Simulation summary

PBEsol at r2SCAN's lattice run on rutile SnO2 in P42/mnm, indium substitutional on tin complexed with a nitrogen substitutional on oxygen, C1 geometry, q = +4 finished: mean distance from N to 2 O neighbours (for the defect's N) = 1.271 Å